With vdW-DF2, we obtain for Al(CH3)2Cl/Re(0001) (clean surface) (intact molecule, surface coverage 0.95 nm^-2) (remark: at best metastable, as a reacted form is lower in r2SCAN+rVV10) a d$_{min}$(Cl_ads-Re_surf) of 2.69 Å.